DFT results

LDA gives LuTiGe (P4/nmm) a formation energy of -0.75 eV per atom.

WC predicts that Mg<sub>2</sub>SnHg<sub>3</sub>Se<sub>3</sub>Te<sub>3</sub> (Cm) (remark: doubtful: it includes the strain energy of another functional's geometry) has a formation energy of -0.46 eV per atom.

HSE06 predicts that MgCd2ZnTe4 (R3m) has a formation energy of -0.70 eV per atom.

r²SCAN predicts that KTlInTaSe<sub>4</sub> (I222) has a formation energy of -0.88 eV per atom.

PBEsol gives NaCd<sub>2</sub>GaSe<sub>2</sub>S<sub>2</sub> (Fmm2) a formation energy of -0.74 eV per atom.

WC predicts that monoclinic BaCO<sub>3</sub> has a formation energy of -2.32 eV per atom. Measurements on BaCO3 (witherite, Pnma) find a formation enthalpy of -1213 kJ/mol.

r2SCAN+rVV10 predicts that W<sub>2</sub>O<sub>2</sub>Cl<sub>3</sub>F<sub>3</sub> (Pm) has a formation energy of -2.03 eV per atom.

WC predicts that Ga<sub>5</sub>As<sub>2</sub>Sb<sub>3</sub> (R3m) has a formation energy of -0.17 eV per atom.

LDA predicts that CaTiAu<sub>2</sub>Ge (I-4m2) has a formation energy of -0.55 eV per atom.

HSE06 gives ZrWGe (P-62m) (remark: doubtful: it includes the strain energy of another functional's geometry) a formation energy of -0.40 eV per atom.

PBEsol gives NaCl (P4<sub>2</sub>/mnm) a formation energy of -1.76 eV per atom. Measurements on NaCl (Fm-3m) find a formation enthalpy of -411.15 kJ/mol (298.15 K).

PBEsol predicts that Sc<sub>2</sub>SeS (R-3m) has a formation energy of -1.87 eV per atom.

HSE06 gives TaSiP<sub>2</sub> (Amm2) a formation energy of -0.37 eV per atom.

RPA@r2SCAN predicts that WNi<sub>2</sub> (P6/mmm) has a formation energy of 0.03 eV per atom.

r2SCAN+D3(BJ) predicts that Cs3BS3 (P63/m) has a formation energy of -1.26 eV per atom.

vdW-DF-cx gives TiMoS<sub>2</sub>Te<sub>2</sub> (P3m1) a formation energy of -0.79 eV per atom.

r2SCAN-L predicts that Ta<sub>2</sub>VMo<sub>3</sub> (P4/mmm) has a formation energy of -0.14 eV per atom.

HSE06 gives BaNiSn<sub>2</sub>Ge (I4mm) a formation energy of -0.48 eV per atom.

SOGGA11 predicts that SrCa (R-3m) has a formation energy of 0.03 eV per atom.

PBEsol predicts that CaIr<sub>3</sub>B (Pm-3m) has a formation energy of -0.28 eV per atom.

SevenNet-0 (machine-learned potential) gives NbAsP (C2/m) a formation energy of -0.65 eV per atom.

LDA gives Ru2PtNi (Cmmm) a formation energy of 0.16 eV per atom.

optPBE-vdW gives BaSBr (Immm) a formation energy of -2.11 eV per atom.

WC predicts that NbCd<sub>2</sub> (P6/mmm) has a formation energy of 0.29 eV per atom.